Simulation summary

SrHN in Cmcm by LDA => me* 0.29 m_0
Ca2TeCl2 in P-3m1 by vdW-DF3-opt2 => me* 0.53 m_0